Simulation summary

We ran hybrid DFT (HSE06) on FeMn3O8 (No. 166) and found that its theoretical E_gap is 2.82 eV.